## RbKBi2P2O (I4mm)
GGA-PBEsol results
mean atomic volume: 26.9 A^3/atom

## In3Sn (P6_3/mmc)
LDA results
remark: doubtful: it includes the strain energy of another functional's geometry
enthalpy of formation: 0.03 eV atom⁻¹